Compound; Symmetry; Case; Theory; Remark; Result
Al2NiSc; #63; (001) single crystal, transport along [100], fully diffuse surface scattering (p = 0); r²SCAN + a Boltzmann size-effect model; "not checked against measurements; its bulk resistivity comes from a calculation that missed its lab check"; "thin-film resistivity at 295 K (5 nm thick) 20.8 μΩ cm; thin-film resistivity at 295 K (10 nm thick) 16.2 μΩ cm; thin-film resistivity at 295 K (20 nm thick) 13.6 μΩ cm"
α-Al3Y; -; (0001) single crystal, transport along [11-20], fully diffuse surface scattering (p = 0); r²SCAN + a Boltzmann size-effect model; "not checked against measurements; its bulk resistivity comes from a calculation that missed its lab check"; "thin-film resistivity at 295 K (5 nm thick) 53.0 μΩ cm; thin-film resistivity at 295 K (10 nm thick) 37.9 μΩ cm; thin-film resistivity at 295 K (20 nm thick) 29.9 μΩ cm"
purple plague (AuAl2); #225; (111) single crystal, transport along [10-1], fully diffuse surface scattering (p = 0); r²SCAN + a Boltzmann size-effect model; "not checked against measurements; its bulk resistivity comes from a calculation that missed its lab check"; "thin-film resistivity at 295 K (5 nm thick) 17.8 μΩ cm; thin-film resistivity at 295 K (10 nm thick) 11.8 μΩ cm; thin-film resistivity at 295 K (20 nm thick) 8.71 μΩ cm"
C40 VSi2; -; (11-20) single crystal, transport along [0001], fully diffuse surface scattering (p = 0); r²SCAN + a Boltzmann size-effect model; "not checked against measurements; its bulk resistivity comes from a calculation that missed its lab check"; "thin-film resistivity at 295 K (5 nm thick) 42.3 μΩ cm; thin-film resistivity at 295 K (10 nm thick) 37.5 μΩ cm; thin-film resistivity at 295 K (20 nm thick) 35.4 μΩ cm"
NbAu2; P6/mmm; averaged over orientations, single crystal with fully diffuse surfaces; PBEsol + a Boltzmann size-effect model; "not checked against measurements; its bulk resistivity comes from a calculation that missed its lab check; the phonons aren't converged; the lattice has imaginary phonons at 295 K in one or more functionals"; "thin-film resistivity at 295 K (5 nm thick) 41.0 μΩ cm; thin-film resistivity at 295 K (10 nm thick) 30.5 μΩ cm; thin-film resistivity at 295 K (20 nm thick) 24.8 μΩ cm; thin-film resistivity at 295 K (50 nm thick) 21.3 μΩ cm"
Rh2Si; #62; Fuchs–Sondheimer p = 0, no grain-boundary scattering, averaged over orientations; PBEsol + a Boltzmann size-effect model; "not checked against measurements; its bulk resistivity comes from a calculation that missed its lab check"; "thin-film resistivity at 295 K (5 nm thick) 59.7 μΩ cm; thin-film resistivity at 295 K (10 nm thick) 52.6 μΩ cm; thin-film resistivity at 295 K (20 nm thick) 49.1 μΩ cm; thin-film resistivity at 295 K (50 nm thick) 47.1 μΩ cm"
MgPd5P; #123; Fuchs–Sondheimer p = 0, no grain-boundary scattering, averaged over orientations; RPBE + a Boltzmann size-effect model; "not checked against measurements; its bulk resistivity comes from a calculation that missed its lab check"; "thin-film resistivity at 295 K (5 nm thick) 32.1 μΩ cm; thin-film resistivity at 295 K (10 nm thick) 22.8 μΩ cm; thin-film resistivity at 295 K (20 nm thick) 17.7 μΩ cm; thin-film resistivity at 295 K (50 nm thick) 14.5 μΩ cm"
YPd; #63; Fuchs–Sondheimer p = 0, no grain-boundary scattering, averaged over orientations; RPBE + a Boltzmann size-effect model; "not checked against measurements; its bulk resistivity comes from a calculation that missed its lab check"; "thin-film resistivity at 295 K (5 nm thick) 32.1 μΩ cm; thin-film resistivity at 295 K (10 nm thick) 24.4 μΩ cm; thin-film resistivity at 295 K (20 nm thick) 20.3 μΩ cm; thin-film resistivity at 295 K (50 nm thick) 18.0 μΩ cm"
SrAu5; #191; Fuchs–Sondheimer p = 0, no grain-boundary scattering, averaged over orientations; r²SCAN + a Boltzmann size-effect model; "not checked against measurements; its bulk resistivity comes from a calculation that missed its lab check"; "thin-film resistivity at 295 K (5 nm thick) 32.8 μΩ cm; thin-film resistivity at 295 K (10 nm thick) 25.4 μΩ cm; thin-film resistivity at 295 K (20 nm thick) 21.5 μΩ cm; thin-film resistivity at 295 K (50 nm thick) 19.3 μΩ cm"
Os2Al3; #139; monocrystalline with (001) top facet, current flow in the plane of that facet and normal to [100], zero surface specularity; r²SCAN + a Boltzmann size-effect model; "not checked against measurements; its bulk resistivity comes from a calculation that missed its lab check"; "thin-film resistivity at 295 K (5 nm thick) 13.0 μΩ cm; thin-film resistivity at 295 K (10 nm thick) 11.5 μΩ cm; thin-film resistivity at 295 K (20 nm thick) 10.7 μΩ cm"
YNi4B; #191; Fuchs–Sondheimer p = 0, no grain-boundary scattering, averaged over orientations; r²SCAN + a Boltzmann size-effect model; "not checked against measurements; its bulk resistivity comes from a calculation that missed its lab check"; "thin-film resistivity at 295 K (5 nm thick) 42.9 μΩ cm; thin-film resistivity at 295 K (10 nm thick) 32.7 μΩ cm; thin-film resistivity at 295 K (20 nm thick) 27.3 μΩ cm; thin-film resistivity at 295 K (50 nm thick) 24.1 μΩ cm"
YCo2B2; I4/mmm; (111) top surface, current in that plane and perpendicular to [1-10], single crystal with fully diffuse surfaces; r²SCAN + a Boltzmann size-effect model; "not checked against measurements; its bulk resistivity comes from a calculation that missed its lab check"; "thin-film resistivity at 295 K (5 nm thick) 20.3 μΩ cm; thin-film resistivity at 295 K (10 nm thick) 15.0 μΩ cm; thin-film resistivity at 295 K (20 nm thick) 12.2 μΩ cm"
LaPd2Si2; I4/mmm; (101) top surface, current along [010], single crystal with fully diffuse surfaces; r²SCAN + a Boltzmann size-effect model; "not checked against measurements; its bulk resistivity comes from a calculation that missed its lab check"; "thin-film resistivity at 295 K (5 nm thick) 42.2 μΩ cm; thin-film resistivity at 295 K (10 nm thick) 33.4 μΩ cm; thin-film resistivity at 295 K (20 nm thick) 28.9 μΩ cm"
Cu3Al; Pmmn; averaged over orientations, single crystal with fully diffuse surfaces, with the a axis shorter than b; PBEsol + a Boltzmann size-effect model; "not checked against measurements; its bulk resistivity comes from a calculation that missed its lab check"; "thin-film resistivity at 295 K (5 nm thick) 11.7 μΩ cm; thin-film resistivity at 295 K (10 nm thick) 8.39 μΩ cm; thin-film resistivity at 295 K (20 nm thick) 6.52 μΩ cm; thin-film resistivity at 295 K (50 nm thick) 5.32 μΩ cm"
CaCu5-type LaCu5; P6/mmm; (11-20) top surface, current along [0001], single crystal with fully diffuse surfaces; r²SCAN + a Boltzmann size-effect model; "not checked against measurements; its bulk resistivity comes from a calculation that missed its lab check; the phonons aren't converged"; "thin-film resistivity at 295 K (5 nm thick) 18.8 μΩ cm; thin-film resistivity at 295 K (10 nm thick) 16.6 μΩ cm; thin-film resistivity at 295 K (20 nm thick) 15.6 μΩ cm"
CrB-type ZrAl; -; (010) single crystal, transport along [100], fully diffuse surface scattering (p = 0); r²SCAN + a Boltzmann size-effect model; "not checked against measurements; its bulk resistivity comes from a calculation that missed its lab check"; "thin-film resistivity at 295 K (5 nm thick) 22.0 μΩ cm; thin-film resistivity at 295 K (10 nm thick) 19.5 μΩ cm; thin-film resistivity at 295 K (20 nm thick) 18.3 μΩ cm"
HfCo2Si2; #139; Fuchs–Sondheimer p = 0, no grain-boundary scattering, averaged over orientations; r²SCAN + a Boltzmann size-effect model; "not checked against measurements; its bulk resistivity comes from a calculation that missed its lab check"; "thin-film resistivity at 295 K (5 nm thick) 28.6 μΩ cm; thin-film resistivity at 295 K (10 nm thick) 21.6 μΩ cm; thin-film resistivity at 295 K (20 nm thick) 17.9 μΩ cm; thin-film resistivity at 295 K (50 nm thick) 15.6 μΩ cm"
Al8Mo3; C2/m; (001) top surface, current along [010], single crystal with fully diffuse surfaces; r²SCAN + a Boltzmann size-effect model; "not checked against measurements; its bulk resistivity comes from a calculation that missed its lab check; it has a gap in HSE06, so may be no metal"; "thin-film resistivity at 295 K (5 nm thick) 1260 μΩ cm; thin-film resistivity at 295 K (10 nm thick) 874 μΩ cm; thin-film resistivity at 295 K (20 nm thick) 643 μΩ cm"
YPd2Si2; #139; Fuchs–Sondheimer p = 0, no grain-boundary scattering, averaged over orientations; RPBE + a Boltzmann size-effect model; "not checked against measurements; its bulk resistivity comes from a calculation that missed its lab check"; "thin-film resistivity at 295 K (5 nm thick) 31.2 μΩ cm; thin-film resistivity at 295 K (10 nm thick) 24.7 μΩ cm; thin-film resistivity at 295 K (20 nm thick) 21.3 μΩ cm; thin-film resistivity at 295 K (50 nm thick) 19.3 μΩ cm"
L12 ZrRh3; -; (110) single crystal, transport along [001], fully diffuse surface scattering (p = 0); r²SCAN + a Boltzmann size-effect model; "not checked against measurements; its bulk resistivity comes from a calculation that missed its lab check"; "thin-film resistivity at 295 K (5 nm thick) 17.7 μΩ cm; thin-film resistivity at 295 K (10 nm thick) 14.8 μΩ cm; thin-film resistivity at 295 K (20 nm thick) 13.3 μΩ cm"
CaAg2Ge2; I4/mmm; (100) top surface, current along [010], single crystal with fully diffuse surfaces; r²SCAN + a Boltzmann size-effect model; "not checked against measurements; its bulk resistivity comes from a calculation that missed its lab check"; "thin-film resistivity at 295 K (5 nm thick) 27.0 μΩ cm; thin-film resistivity at 295 K (10 nm thick) 20.7 μΩ cm; thin-film resistivity at 295 K (20 nm thick) 17.2 μΩ cm"
LiIr; #187; monocrystalline with (0001) top facet, current flow in the plane of that facet and normal to [11-20], zero surface specularity; r²SCAN + a Boltzmann size-effect model; "not checked against measurements; its bulk resistivity comes from a calculation that missed its lab check"; "thin-film resistivity at 295 K (5 nm thick) 6.89 μΩ cm; thin-film resistivity at 295 K (10 nm thick) 6.64 μΩ cm; thin-film resistivity at 295 K (20 nm thick) 6.51 μΩ cm"
LiRuGa2; #225; Fuchs–Sondheimer p = 0, no grain-boundary scattering, averaged over orientations; RPBE + a Boltzmann size-effect model; "not checked against measurements; its bulk resistivity comes from a calculation that missed its lab check"; "thin-film resistivity at 295 K (5 nm thick) 29.2 μΩ cm; thin-film resistivity at 295 K (10 nm thick) 24.8 μΩ cm; thin-film resistivity at 295 K (20 nm thick) 22.6 μΩ cm; thin-film resistivity at 295 K (50 nm thick) 21.4 μΩ cm"
hexagonal PtPb; -; Fuchs–Sondheimer p = 0, no grain-boundary scattering, averaged over orientations; PBEsol + a Boltzmann size-effect model; "not checked against measurements; its bulk resistivity comes from a calculation that missed its lab check"; "thin-film resistivity at 295 K (5 nm thick) 29.3 μΩ cm; thin-film resistivity at 295 K (10 nm thick) 23.4 μΩ cm; thin-film resistivity at 295 K (20 nm thick) 20.4 μΩ cm; thin-film resistivity at 295 K (50 nm thick) 18.6 μΩ cm"
Mg2Cu; Fddd; (011) top surface, current in that plane and perpendicular to [100], single crystal with fully diffuse surfaces, with a the shortest axis and c the longest; r²SCAN + a Boltzmann size-effect model; "not checked against measurements; its bulk resistivity comes from a calculation that missed its lab check"; "thin-film resistivity at 295 K (5 nm thick) 20.0 μΩ cm; thin-film resistivity at 295 K (10 nm thick) 14.2 μΩ cm; thin-film resistivity at 295 K (20 nm thick) 10.8 μΩ cm"
cubic Laves phase ZrMo2; -; (110) single crystal, transport along [1-10], fully diffuse surface scattering (p = 0); r²SCAN + a Boltzmann size-effect model; "not checked against measurements; its bulk resistivity comes from a calculation that missed its lab check"; "thin-film resistivity at 295 K (5 nm thick) 23.1 μΩ cm; thin-film resistivity at 295 K (10 nm thick) 18.1 μΩ cm; thin-film resistivity at 295 K (20 nm thick) 15.4 μΩ cm"
Mg; #139; monocrystalline with (100) top facet, current flow in the plane of that facet and normal to [001], zero surface specularity; r²SCAN + a Boltzmann size-effect model; "in this method it relaxed into a higher symmetry; the lattice has imaginary phonons at 295 K in one or more functionals"; "thin-film resistivity at 295 K (5 nm thick) 9.73 μΩ cm; thin-film resistivity at 295 K (10 nm thick) 6.72 μΩ cm; thin-film resistivity at 295 K (20 nm thick) 5.03 μΩ cm"
tetragonal Mo5Si3; I4/mcm; averaged over orientations, single crystal with fully diffuse surfaces; RPBE + a Boltzmann size-effect model; "not checked against measurements; its bulk resistivity comes from a calculation that missed its lab check"; "thin-film resistivity at 295 K (5 nm thick) 64.2 μΩ cm; thin-film resistivity at 295 K (10 nm thick) 55.9 μΩ cm; thin-film resistivity at 295 K (20 nm thick) 51.8 μΩ cm; thin-film resistivity at 295 K (50 nm thick) 49.6 μΩ cm"
CaNi2P2; #139; Fuchs–Sondheimer p = 0, no grain-boundary scattering, averaged over orientations; PBEsol + a Boltzmann size-effect model; "not checked against measurements; its bulk resistivity comes from a calculation that missed its lab check"; "thin-film resistivity at 295 K (5 nm thick) 25.9 μΩ cm; thin-film resistivity at 295 K (10 nm thick) 19.9 μΩ cm; thin-film resistivity at 295 K (20 nm thick) 16.6 μΩ cm; thin-film resistivity at 295 K (50 nm thick) 14.6 μΩ cm"
MoNi3; Pmmn; (100) top surface, current in that plane and perpendicular to [001], single crystal with fully diffuse surfaces, with the a axis shorter than b; r²SCAN + a Boltzmann size-effect model; "not checked against measurements; its bulk resistivity comes from a calculation that missed its lab check"; "thin-film resistivity at 295 K (5 nm thick) 12.9 μΩ cm; thin-film resistivity at 295 K (10 nm thick) 11.5 μΩ cm; thin-film resistivity at 295 K (20 nm thick) 10.7 μΩ cm"
D022 Al3V; -; Strukturbericht D0_22, monocrystalline, zero surface specularity, mean over crystallographic orientations; RPBE + a Boltzmann size-effect model; "not checked against measurements; its bulk resistivity comes from a calculation that missed its lab check"; "thin-film resistivity at 295 K (5 nm thick) 119 μΩ cm; thin-film resistivity at 295 K (10 nm thick) 83.0 μΩ cm; thin-film resistivity at 295 K (20 nm thick) 62.0 μΩ cm; thin-film resistivity at 295 K (50 nm thick) 47.5 μΩ cm"
L12 VRh3; -; monocrystalline with (111) top facet, current flow in the plane of that facet and normal to [10-1], zero surface specularity; r²SCAN + a Boltzmann size-effect model; "not checked against measurements; its bulk resistivity comes from a calculation that missed its lab check"; "thin-film resistivity at 295 K (5 nm thick) 19.3 μΩ cm; thin-film resistivity at 295 K (10 nm thick) 14.9 μΩ cm; thin-film resistivity at 295 K (20 nm thick) 12.5 μΩ cm"